Calculated properties

tetragonal Ru5CoNi2 (space group I4/mmm) by r²SCAN -> net magnetic moment μ 0.29 Bohr magnetons per atom
monoclinic Cd3Y4Fe2 (space group P2/m), without spin polarization by HISS (remark: doubtful: it includes the strain energy of another functional's geometry) -> E − EFM (reference started ferromagnetic) 1315 meV per Fe atom
trigonal HfVMo2N4 (space group P3m1), ε_biax = -0.5% in the (0001) plane by r²SCAN (remark: doubtful: the average over energy may be far from the value at the Fermi level itself, and can even change the other way) -> density of states within about 0.2 eV of the Fermi energy 0.440 states/eV per atom
monoclinic C6H6BrN (space group P21/m) by LDA (remark: doubtful) -> conduction-band effective mass 4.14 m0